First-principles data

AlGa3P4 in P3m1 (+3.6% shear strain between [0001] and [1-100]) was studied in r2SCAN0, where its calculated band gap Eg equals 2.93 eV.

Within PBEsol, BeCN₂ in I4̄m2 (+4.5% (001) biaxial strain) is found to have a calculated band gap Eg of 3.78 eV.

Within HSE06, C₃HfTi₂ in P3̄m1 (P = 5 GPa) is found to have a calculated band gap Eg of 0.00 eV.

FMgO₄PSr in C2/c (constrained to the CaMgPO₄F lattice) was studied in PBEsol0, where its calculated band gap Eg equals 8.69 eV.

Within LAK, BaIn₂Se₃Te in C2 (-1% (100) biaxial strain) is found to have a calculated band gap Eg of 2.31 eV.

zinc blende GaN in F4̄3m was studied in HSE06, where its calculated band gap Eg equals 3.00 eV. Experimentally, it has a band gap of 3.3 eV (zincblende, 0 K, direct).

Ga2AlInAs3Sb in Cm (-1% biaxial strain in the (100) plane) was studied in PBEsol, where its calculated band gap Eg equals 0.31 eV.

Within HSE06, PSc₂Se in P4/mmm is found to have a calculated band gap Eg of 0.00 eV.

BaCaOS in P63mc was studied in PBEsol+D3(BJ), where its calculated band gap Eg equals 3.40 eV.

Al₂As₂InP in I4̄m2 was studied in PBEsol, where its calculated band gap Eg equals 1.17 eV.

Within AK13, BiI₆Rh in C2 (-1.5% strain applied along the [100] axis) is found to have a calculated band gap Eg of 1.41 eV.

Within r2SCAN+SOC, SeZn in P6₃/mmc is found to have a calculated band gap Eg of 0.00 eV. Experimentally, SeZn (F-43m) has a band gap of 2.58 eV (298 K, direct).

Within AM05, ZnMoN2 in P63/mmc (+1.5% biaxial strain in the (10-10) plane) (remark: doubtful: the gap is so narrow that the bands may be crossed or inverted) is found to have a calculated band gap Eg of 0.10 eV.

Mo4GaGe in P4/mmm was studied in optB88-vdW, where its calculated band gap Eg equals 0.00 eV.

B₂V in R3̄m was studied in r²SCAN, where its calculated band gap Eg equals 0.00 eV. As measured, B2V (phase not stated) has a band gap of 0 eV (metallic, no gap).

Cu3MoN4 in Pmn21 was studied in HSE06, where its calculated band gap Eg equals 0.00 eV.